Computed values

Formula & Method & Energy difference ΔE with respect to the starting configuration [eV] \\
\hline
Si: silicon with 2 C and 1 O added, and 2 Si removed, structure 9d511c & PBEsol & -1.92 \\